OH-terminated amorphous SiO₂ (4.1 groups/nm²) bearing O-Ru(PhEt)(Et-chd·H)* formed from Ru(PhEt)(Et-chd) and O-H*, reaction Ru(PhEt)(Et-chd·H)* + H2 → Ru(Et-chd·H)(H2)* + PhEt, 1.45 nm² cell, gas at 10 Pa by transition-state theory on ωB97M-V//r2SCAN+rVV10 (remark: not checked against measurements; a lower path may exist; from a constrained structure, not a true saddle; one patch of a glass that a learned potential made; the precursor's own reaction is doubtful; the slab has a lower form; with estimated vibrations) -> log10 of the rate constant from the adsorbed state in s⁻¹ at 250 °C -9.1